Calculated properties

cubic Al₄TaY [F4̄3m] / HSE06 (remark: doubtful: it includes the strain energy of another functional's geometry) / formation energy: -0.37 eV per atom
rhombohedral Zr₃C₂ [R3̄c] / SCAN+rVV10 / formation energy: -0.77 eV per atom
monoclinic Al₂AgO₃I [Cm] / optB88-vdW / formation energy: -2.11 eV per atom
trigonal BaMg₂SbBi [P3m1] / WC / formation energy: -0.75 eV per atom
orthorhombic GaIn₂Ag₃Pd₃Pt₃ [Cmm2] / HSE06 / formation energy: -0.45 eV per atom
tetragonal YLa₃O₄Br₂I₂ [I4mm] / HSE06+D3(BJ) / formation energy: -3.25 eV per atom
Ge2BiAsTe5 [Cm] / LAK (remark: doubtful: it includes the strain energy of another functional's geometry) / formation energy: 0.08 eV per atom
Nb3Mo5 [Fmmm] / PET-MAD-S 1.6 (machine-learned potential) / formation energy: -0.05 eV per atom